Computed values

rev-vdW-DF2 gives cyclo[CH(SiCl)CHCHCHCH] adsorbed on Si/Ti-terminated Ti5Si3(0001) (remark: the program warned about an electronic state; some starts fell apart, so it may be short-lived) a shortest bond from adsorbate Cl to surface Ti of 2.62 Å, a shortest bond from adsorbate Si to surface Ti of 2.41 Å, a shortest bond from adsorbate Si to surface Si of 2.53 Å, a shortest bond from adsorbate C to surface Ti of 2.05 Å, a shortest bond from adsorbate C to surface Si of 2.11 Å and a Cl-Si bond length within the adsorbate of 2.31 Å.
DD-PBE0 on HSE06 geometries gives the Mg_Hf–Ta_Hf complex in monoclinic hafnia (charge -2, spin 1/2, about C1 symmetry, nucleus: Hf with 7 O at 2.05 to 2.24 Å, 3.43 Å from the atom with the most spin) (remark: hardly checked against measurements for such a metal; the isotropic part lacks core polarization) an isotropic ¹⁷⁷Hf hyperfine coupling a of 20.6 MHz and an axial ¹⁷⁷Hf hyperfine coupling b (A∥ = a + 2b) of -0.35 MHz.
DFT-r2SCAN gives the Be_Ga–P_N complex in wurtzite gallium nitride (charge +1, C1 symmetry, local vibrational mode: the 6th highest of 8, in a phonon gap) an angle of the motion from the c axis (for the defect's Be) of 78 degrees.
r²SCAN+rVV10 gives free-standing monolayer 1H-MoSe2 with one Se vacancy in the upper face (in a periodic sheet of 80 atoms) a net spin moment of 0.00 μB, a radius of the widest straight channel through the sheet (to the nuclei) of 1.83 Å and a largest displacement of an atom as the defect relaxes of 0.16 Å.
DFT-r2SCAN gives N on O's site with added F near the interface of amorphous SiO2 on amorphous InGaZnO4 (3.0 Å into the amorphous InGaZnO4 from interface 1) (remark: one site in one model; one charge is only metastable; the glass itself may hold the carrier; includes a wider rearrangement of the stack; its depth differs with its charge; the same calculation in HSE06 missed its lab check) a transition level above valence band of amorphous InGaZnO4 (+1/0) of 1.66 eV and a transition level above valence band of amorphous InGaZnO4 (0/-1) of 1.60 eV.
HSE06 on r²SCAN+rVV10 geometries gives a bilayer of GaSe-type GaInSe2 (Se-Ga-In-Se from the bottom) on GaSe-type GaInSe2 (Se-In-Ga-Se from the bottom) in AbbA BccB stacking (sites lettered from the bottom, anions in capitals) (remark: not checked against measurements) a calculated band gap of 1.90 eV.
DFT-r2SCAN predicts that an O atom (bonded to 1 Ga and 2 Zn at 1.80 to 1.96 Å) (the lower in coupling of 2 such) in amorphous Ga-Zn-O with Ga:Zn = 1:1 (defect-free, quenched sample 7) (remark: such values missed their lab check; a learned potential made the glass; the sign means little, as η is near 1) has a quadrupole coupling C_Q of ¹⁷O of 4.16 MHz and a field-gradient asymmetry η of 0.93.
HSE06 on r²SCAN geometries gives a Ga atom (with a share of the trapped electrons; neighbours O at 1.83, 1.86 and 1.96 Å; nearest metal In at 2.62 Å; 3.91 Å from the defect) at interstitial H (charge -1; as a hydroxyl; nearest metals Zn at 2.4 Å, Ga at 2.4 Å, Ga at 2.4 Å, Ga at 2.5 Å and Ga at 2.7 Å) in amorphous In-Ga-Zn-O (In:Ga:Zn = 1:4:1) (remark: such values missed their lab check; a learned potential made the glass; metals trap two of the electrons, and in HSE06 such forms are almost never as stable as charge +1; includes a lasting rearrangement of the glass) a quadrupole coupling C_Q of ⁷¹Ga of 22.3 MHz and a field-gradient asymmetry η of 0.58.
HSE06 on r²SCAN geometries predicts that an O atom (bonded to 3 Zn at 1.86 to 1.90 Å) in amorphous Ga-Zn-O with Ga:Zn = 2:1 (defect-free, quenched sample 3) (remark: such values missed their lab check; a learned potential made the glass) has a quadrupole coupling C_Q of ¹⁷O of 5.67 MHz.
r²SCAN ΔSCF on r²SCAN+rVV10 geometries predicts that an O atom (bonded to W, and to Al of the surface) of intact adsorbed WOCl4 on bare α-Al2O3(0001) (coverage 0.73 per nm²) (remark: not checked against measurements; partly dissociated, with a bond stretched by over 18%; at best metastable, as a reacted form is lower; a bond of the surface opens) has an initial-state part of the O 1s shift (relative to O bonded to W in gaseous WOCl4) of -0.36 eV.
optB88-vdW//rev-vdW-DF2 predicts that the reaction Ir(Me-amd)(CO)2* → Ir(CH3NC(CH3)NCH2)(CO)2* + H* on Ir(111) precovered with 5.0 C2H5 per nm² (1.61 nm² cell, Me-amd: N,N'-dimethylacetamidinate) (remark: the same calculation in rev-vdW-DF2 missed its lab check on clean surfaces' barriers) has an activation barrier from the adsorbed reactant of 0.89 eV, an energy of the transition state relative to the gas-phase reactant of -0.41 eV and an energy of the transition state less that on the clean surface, both relative to the gas of 2.43 eV.
DFT-HSE06 gives Te on P's site next to a vacancy of Ga in zinc-blende GaP (space group F-43m) (charge +1, spin 3/2, about C3v symmetry, nucleus: Te with 3 Ga at 2.68 Å, part of the defect, 3.52 Å from the atom with the most spin) (remark: the ground state is unsure) a net spin on the atom (in its Voronoi cell) of 0.154 electrons, a net s spin on the atom (in its PAW sphere) of 0.028 electrons, a net p spin on the atom (in its PAW sphere) of 0.107 electrons and a net d spin on the atom (in its PAW sphere) of 0.008 electrons.
RPBE+D4 gives interstitial O at the coincidence interface of C54 TiSi2(001) with two sheets of graphene (one solute atom per 0.59 nm², matched at 1:4 surface cells, rotated by 0.1°, graphene strained by -2.8% and -3.4%, with a the shortest axis and c the longest) (remark: the same calculation in r2SCAN missed its lab check; an idealized interface, with no sites tried inside the graphene; on the faces it's nearly two separate defects; the fracture surfaces are metastable) a Rice-Wang change in the work of separation per solute atom (negative if embrittling) (solute on the TiSi2 fracture surface) of -0.81 eV.
DFT-r2SCAN gives the Mg_i defect in molybdenum monocarbide (MoC) (space group P-6m2) a Bader charge of Mg of 1.53 e, a magnetic moment of Mg of 0 μB, a relaxation volume of 14.8 Å³, a shortest Mg-C distance of 1.88 Å and a shortest Mg-Mo distance of 2.32 Å.
LAK + Landauer transport gives Mo substituting for Al at the Σ3 (111)[1-10] symmetric tilt grain boundary in CsCl-type NiAl (3.52 solute atoms per nm²) (remark: the same calculation in r2SCAN missed its lab check on pure metals' clean boundaries; may not be converged) a specific resistance added to the clean boundary's of 0.422 fΩ m², a specific resistance of 1.14 fΩ m², a mean electron reflection probability of 55.1 % and a Landauer conductance per area of 0.4838 ×10¹⁵ S/m².
RPBE on r²SCAN geometries predicts that interstitial Ge in NiSi2 (space group Fm-3m) (remark: not checked against measurements; it pushes an atom of Si off its site) has a solution energy (against bulk Ge) of 3.92 eV.
DFT-r2SCAN gives Lu-doped ZnO (P63mc, 1.39% of Zn sites substituted, 5.9×10²⁰ cm⁻³) (periodic array of neutral dopants, at the undoped r2SCAN lattice, no spin-orbit coupling) (remark: the same calculation in HSE06 missed its lab check) an optical effective mass along c (undoped host with as many electrons in rigid bands) of 0.385 m_e and an optical effective mass perpendicular to c (undoped host with as many electrons in rigid bands) of 0.401 m_e.
HSE06-D3(BJ)//r²SCAN+rVV10 gives a neutral Be atom on Al's site in clean AlSb (110) (1.61 nm² cell) (remark: r2SCAN+rVV10 missed its lab check; its electronic state is in doubt; may include the trapping of the dopant's carrier) a segregation energy from the sixth atomic layer to the top atomic layer (negative if favourable) of -0.30 eV, a segregation energy from the sixth atomic layer to the second atomic layer (negative if favourable) of -0.17 eV, a segregation energy from the sixth atomic layer to the third atomic layer (negative if favourable) of -0.04 eV and a segregation energy from the sixth atomic layer to the fourth atomic layer (negative if favourable) of -0.02 eV.
HISS gives La on Zr's site next to a vacancy of O in HfZrO4 (space group Pc) (on the O site with 1 Hf + 2 Zr neighbours at a mean 2.11 Å, net spin 1 μB at charge +2 and 0 μB at charge +1) (remark: the host itself traps this carrier about as well; this method missed its lab check) a transition level above valence band (+2/+1) of 0.86 eV and a transition level below conduction band (+2/+1) of 5.64 eV.
r²SCAN on r²SCAN+rVV10 geometries gives a Hf atom (in C8H21HfN2S; bonded to 2 N and S, and to 2 O of the surface) of the adsorbed product of the step O-Hf(NEt2)3* + H2S → O-Hf(NEt2)2(SH)* + HNEt2 (earlier: Hf(NEt2)4 binds at O-H and loses NEt2 as HNEt2) on OH-terminated α-cristobalite SiO2(101) bearing 4.9 single Si–OH groups per square nanometer (coverage 0.61 per nm²) (remark: the product may have lower forms) a Bader charge of Hf (ground state) of 2.38 e, a Bader charge of Hf (with the core hole, counting its charge) of 2.37 e and an adsorbate's gain of Bader electrons with the core hole (which overstates the charge transfer) of 0.21.
PBEsol on r²SCAN geometries predicts that interstitial Re in amorphous TaC (relaxed from the largest voids, mean over sites) (remark: not checked against measurements; a learned potential made the glass; the glass settled further at some sites; an estimate, as the glass settled further at some sites) has a solution energy (against bulk Re) of -0.24 eV.
DFT-r2SCAN gives the Ir_Si defect in palladium silicide (Pd2Si) (space group P-62m) (the lowest of the inequivalent sites) a Bader charge of Ir of -0.60 e, a magnetic moment of Ir of 0 μB, a relaxation volume of 11.5 Å³, a shortest Ir-Si distance of 2.46 Å and a shortest Ir-Pd distance of 2.56 Å.
PBEsol ΔSCF on r²SCAN+rVV10 geometries gives a surface O atom (bonded to 2 Ti, and to O of the adsorbate; 2.0 Å below the adsorbate-free surface's top heavy atom) beside adsorbed atomic O on hydroxylated (001) face of anatase-phase TiO2 bearing 4.7 terminal OH groups per square nanometer (coverage 0.78 per nm²) (remark: the real surface's full reconstruction is left out; a bond of the surface opens; less sure, as electrons probably drifted into a level that the hole pulls down) a core-level O 1s binding energy (from the vacuum level of the adsorbate-free surface, calibrated to one measured line) of 537.84 eV and a core-level O 1s binding-energy shift (relative to the substrate's own line) of 2.15 eV.
DFT-r2SCAN predicts that diffusion of the interstitial H along the Σ5 (210)[001] symmetric tilt grain boundary in diamond-cubic Si (charge 0) (remark: not checked against measurements) has a segregation energy from the same defect in bulk Si (negative if bound) of -0.41 eV.
LAK on r²SCAN geometries predicts that Ta-substituted rutile GeO2 (P42/mnm) ([Ta] = 1.5×10²¹ cm⁻³, 4.17% of Ge sites) (periodic array of neutral dopants, at the undoped r2SCAN lattice, no spin-orbit coupling) (remark: not checked against measurements; a negative gap means that bands overlap) has a calculated gap between the doped cell's filled and empty bands (at the sampled k-points) of -0.024 eV.
PBE0-D3(BJ)//ωB97X-D3(BJ) (ωB97X-V for some structures) gives the gas-phase oxidative addition Ru(cymene) + PH3 → RuH(cymene)(PH2) (cymene: p-cymene) (remark: the same calculation in ωB97M-V missed its lab check on transition metals' reaction enthalpies) a reaction enthalpy at 298 K of -231.0 kJ/mol.
DD-r²SCAN predicts that the Cl_As defect in zincblende gallium arsenide (space group F-43m) (net spin 1 μB at charge +1 and 0 μB at charge 0) (remark: one charge is never the lowest (negative U); one vibration describes it poorly; from an extrapolated curve; such values missed their lab check) has a Huang Rhys factor (charge +1, from the geometry of charge 0) of 100.
HSE06 on r²SCAN geometries gives a Ga atom (neighbours O at 1.82, 1.84 and 1.88 Å; nearest metal Zn at 3.02 Å; 1.88 Å from the defect) with the most spin in its sphere at an O vacancy holding one H (charge 0; as H on metal; the missing O was bonded to 1 Ga and 2 Zn; nearest metals Zn at 1.7 Å, Ga at 1.9 Å, Zn at 2.3 Å, Zn at 3.2 Å and Zn at 3.4 Å) in amorphous Ga-Zn-O with Ga:Zn = 1:2 (remark: not checked against measurements; a learned potential made the glass; it may ionize in a larger cell; this method's Ga and In couplings were 30 to 70% too small in two measured radicals; the isotropic part lacks core polarization; this form is never the stable one in HSE06) an isotropic ⁶⁹Ga hyperfine coupling of 2075 MHz, a principal ⁶⁹Ga hyperfine value (smallest in size) of 2000 MHz, a principal ⁶⁹Ga hyperfine value (middle in size) of 2001 MHz and a principal ⁶⁹Ga hyperfine value (largest in size) of 2222 MHz.
r²SCAN + T-matrix and Boltzmann transport predicts that the Si_Al defect in aluminum antimonide (AlSb) (space group F-43m) (charge -1, Si relaxed off the site, like an interstitial beside a vacancy, no free-carrier scattering, 1e20 defects/cm³) (remark: this method missed its lab check on dopants that give free carriers; the defect's scattering is probably a little low) has a reduction of the lattice thermal conductivity at 300 K of 76 % and an added thermal resistivity at 300 K of 51 m K/kW.
HSE06 on r²SCAN geometries predicts that an O atom (bonded to 3 In and 1 Ga; 2.49 Å from the defect) at an O vacancy holding one H (charge -1; as H on metal; the missing O was bonded to 3 In and 1 Ga; nearest metals In at 1.6 Å, Ga at 1.7 Å, In at 2.4 Å, In at 2.4 Å and Ga at 3.6 Å) in amorphous In-Ga-O with In:Ga = 1:1 (remark: such values missed their lab check; a learned potential made the glass; metals trap two of the electrons, and in HSE06 such forms are almost never as stable as charge +1; the sign means little, as η is near 1) has a quadrupole coupling C_Q of ¹⁷O of 3.43 MHz.
RPBE//r²SCAN+rVV10 gives a neutral B atom on Ge's site in clean Ge(001)-2×1, strained by −3.0% in its plane (1.20 nm² cell) (remark: r2SCAN+rVV10 missed its lab check; includes a rearrangement of the surface) a segregation energy from the ninth atomic layer to the second atomic layer (negative if favourable) of 0.03 eV.
r²SCAN+rVV10 predicts that initially bare α-MoO3(010), after replacing 7.0 O per nm² by S (1.29 nm² cell) (remark: the slab may be too thin) has a highest occupied level of the slab's upper half (relative to vacuum) of -7.23 eV and a lowest unoccupied level of the slab's upper half (relative to vacuum) of -5.24 eV.